First-principles data

trigonal SnGe2SeTe2 (space group P3m1) was studied in DFT (LDA), where its lattice constant a equals 4.137 Å, its lattice constant c equals 10.31 Å, its density equals 6.501 g/cm³, its mean distance to the nearest neighbour equals 2.824 Å and its shortest distance between two atoms equals 2.821 Å.

t-ZrO2 was studied in DFT-r2SCAN, where its lattice constant a equals 3.603 Å, its lattice constant c equals 5.225 Å, its density equals 6.032 g/cm³, its mean distance to the nearest neighbour equals 2.077 Å and its shortest distance between two atoms equals 2.077 Å. Experimentally, ZrO2 (P42/nmc) has a = 5.11 Å (tetragonal, face-centred fluorite-type cell) and a density of 6.1 g/cm³ (tetragonal, theoretical density).

P substituting for Si (site 3 of 11) in SnSi11 (space group Cm) (1 in 33) was studied in DFT-PBE, where its lattice constant a equals 17.04 Å, its lattice constant b equals 3.933 Å, its lattice constant c equals 7.870 Å, its mean distance from the doped site to its 4 nearest neighbours equals 2.447 Å and its change in volume per atom equals -0.706 %.

Within r²SCAN+D3(BJ), As incorporated on the S sublattice (As_S) (site 3 of 3) in trigonal ordered W0.25Mo0.75S0.75Se1.25 (space group P3m1) (1-in-9 replacement) is found to have a lattice constant a of 3.263 Å, a lattice constant c of 25.30 Å, a mean distance from the doped site to its 3 nearest neighbours of 2.526 Å and a change in volume per atom of -0.087 %.

hexagonal Cu-Al-Zn-Bi compound Cu12AlZnBi2 (space group P-6m2) was studied in DFT-PBEsol, where its lattice constant a equals 5.493 Å and its lattice constant c equals 8.383 Å.

Mo incorporated on the Ta sublattice (Mo_Ta) in orthorhombic tantalum oxide Ta2O5 (space group Cmmm) (1-in-8 replacement) was studied in DFT-PBEsol, where its lattice constant a equals 3.850 Å, its lattice constant b equals 12.89 Å, its lattice constant c equals 3.878 Å, its mean distance from the doped site to its 6 nearest neighbours equals 1.963 Å and its change in volume per atom equals -0.173 %.

Zn5S2Se2Te (space group Imm2) was studied in DFT-PBEsol, where its lattice constant a equals 3.978 Å, its lattice constant b equals 3.978 Å, its lattice constant c equals 27.93 Å, its density equals 5.084 g/cm³, its mean distance to the nearest neighbour equals 2.402 Å and its shortest distance between two atoms equals 2.355 Å.

Within DFT (LDA), F incorporated on the O sublattice (F_O) (6-fold site) in tetragonal barium calcium molybdenum oxide Ba2CaMoO6 (space group I4/m) (16.7% F-doped) is found to have a lattice constant a of 5.845 Å, a lattice constant c of 8.423 Å, a mean distance from the doped site to its nearest neighbour of 2.210 Å and a change in volume per atom of 2.170 %.